First-principles data

Pca21-phase Hf₀.₅Zr₀.₅O₂ doped with 3.12% Al and 3.12% Gd (cation-site basis) and containing 1.56% compensating O vacancies (O-site basis), stress-free, one Hf₁₅Zr₁₅AlGdO₆₃ SQS, monodomain, 1 = long axis, 3 = polarization direction with fluorite as the nonpolar reference | r2SCAN meta-GGA (remark: not checked against measurements) | elastic stiffness C44 81 GPa | elastic stiffness C55 71 GPa | elastic stiffness C66 111 GPa
(101̄0) surface of GaN with one NH₂ bonded to each outermost gallium atom and one H to each outermost nitrogen atom, etch step *Ga + *NH + HCl(g) + H2O(g) → *Ga-Cl + *NH-H + H2O(g) (HCl splitting its H-Cl bond over Ga and NH, with H2O as the proton's relay), lateral cell size: 0.99 nm² | HSE06-D3(BJ)//r²SCAN+rVV10 | computed E_gap (thin slab, incl. surface states, before reaction) 3.57 eV | highest occupied level of the slab relative to the vacuum level before reaction -5.74 eV | vacuum-aligned LUMO level of the starting slab -2.17 eV | computed post-step slab gap (thin slab, incl. surface states, free of gaseous products) 3.58 eV | highest occupied energy level of the slab relative to vacuum after the reaction step and removal of any gaseous product -6.32 eV | slab LUMO energy vs. vacuum after reaction, with any gas-phase product removed -2.74 eV
amorphous In-Ga-Zn oxide (In:Ga:Zn = 1:4:1), Ga atom (bonded to 5 O; 2.58 Å from the defect) at an O vacancy holding two H (charge +2; as one H on metal and a hydroxyl; the missing O was bonded to 1 In, 1 Ga and 1 Zn; nearest metals Ga at 2.1 Å, Zn at 2.2 Å, In at 2.7 Å, Ga at 2.8 Å and Zn at 3.1 Å) | HSE06 on r²SCAN geometries (remark: such values missed their lab check; a learned potential made the glass) | ⁷¹Ga quadrupole coupling constant (C_Q) 11.7 MHz
gallium zinc oxide (amorphous, 1 Ga per 1 Zn), Zn atom (bonded to 4 O; 3.80 Å from the defect) at an O vacancy (charge +2; the missing O was bonded to 1 Ga and 2 Zn; nearest metals Zn at 1.9 Å, Ga at 2.4 Å, Zn at 2.4 Å, Ga at 2.7 Å and Zn at 2.8 Å) | r2SCAN meta-GGA (remark: such values missed their lab check; a learned potential made the glass) | ⁶⁷Zn quadrupolar coupling constant C_Q 23.0 MHz | quadrupole asymmetry parameter η 0.75
the aqueous cleavage of the Hf-N bond of HfF3-NH2 (a cluster model of the oxidised surface of a nitride of Hf) by F⁻, 3 further explicit waters, etchant at 1 mol/L, a path on which the metal first binds the new group | r²SCAN-D4/SMD//B3LYP-D4 (remark: this method missed its lab check; includes the metal's uptake of water; the metal may hold too few waters) | Gibbs free energy of the reactant complex relative to the separated reactants at 25 °C -151.1 kJ/mol | relative Gibbs energy of TS1 (Hf-F formation, 25 °C, separated reactants taken as zero) -117.7 kJ/mol | G(intermediate) − G(separated reactants) at 25 °C (bond intact, new non-aqua ligand on the metal) -184.7 kJ/mol | relative free energy of TS2 at 25 °C (Hf-N cleavage, separated reactants taken as zero) -135.6 kJ/mol | ΔG of the product complex vs. separated reactants (25 °C) -183.8 kJ/mol
gaseous AlMe2(OH), name: hydroxodimethylaluminium | G0W0@ωB97X-D3(BJ)//ωB97X-D3(BJ) (remark: not checked against measurements) | electron binding energy of occupied level 2, numbered downward from the highest with degenerate levels taken together 11.7 eV | electron binding energy of occupied level 3, numbered downward from the highest with degenerate levels taken together 11.9 eV | electron binding energy of occupied level 4, numbered downward from the highest with degenerate levels taken together 13.0 eV | electron binding energy of occupied level 5, numbered downward from the highest with degenerate levels taken together 13.9 eV | electron binding energy of occupied level 6, numbered downward from the highest with degenerate levels taken together 14.1 eV | electron binding energy of occupied level 7, numbered downward from the highest with degenerate levels taken together 17.0 eV
a 4-atom In cluster on monolayer 1T-SnS2, unreacted with the surface | r²SCAN+rVV10 (remark: this method missed its lab check) | heaped or upright form energy, taken relative to the flat-lying form 0.30 eV
CuAu-type In₀.₅Ga₀.₅As, gold-for-gallium substitution, In and Ga in alternate (001) planes (the real alloy is mostly random), charge 0, atom: As with 1 Ga at 2.43 Å, 1 Au at 2.52 Å and 2 In at 2.64 Å, 2.5 Å from the defect | r2SCAN meta-GGA | QTAIM atomic charge of As in the ground state -0.45 e | As Bader charge variation ΔQ with respect to the perfect lattice 0.24 e
monoclinic boron carbide (B₄C) [Cm, No. 8], chlorine-for-carbon substitution, site 2a, first coordination shell 4 × B, average site–B distance 1.56 Å | HSE06 hybrid DFT (remark: this charge state isn't settled) | Cl off-site displacement, q = +3 0.30 Å | Cl off-site displacement, q = +2 0.30 Å
amorphous multicomponent oxide with In, Ga and Zn cations in a mole ratio of 1:2:1, O atom (bonded to 1 In, 2 Ga and 1 Zn; 3.58 Å from the defect) at interstitial H (charge -1; as H on metal; nearest metals Ga at 1.6 Å, In at 2.1 Å, Zn at 2.9 Å, Zn at 3.4 Å and Zn at 3.4 Å) | LAK on r²SCAN geometries (remark: such values missed their lab check; a learned potential made the glass; usually not the lowest form at this charge; includes a lasting rearrangement of the glass) | ¹⁷O quadrupolar coupling constant C_Q 3.92 MHz
N(CH₃)₃ loss from AlH₃(N(CH₃)₃)* to give AlH₃* + N(CH₃)₃* on Ni₂Al₃(101̄1) (Al-terminated) | optB88-vdW//rev-vdW-DF2 (remark: this method puts whole depositions too far uphill) | reaction energy for separately adsorbed reactants and products -0.01 eV
rock-salt magnesia, sodium-for-magnesium substitution, charge 0, spin 1/2, about Cs symmetry, nucleus: Na with 6 O at 2.17 to 2.23 Å, part of the defect, 2.23 Å from the atom with the most spin | DD-PBE0 on HSE06 geometries (remark: HSE06, which gave the structure, may spread the hole too far; its structure isn't quite that of the measured centre) | C_Q(²³Na) 3.34 MHz | integrated spin magnetization in the atom's Voronoi volume 0.005 electrons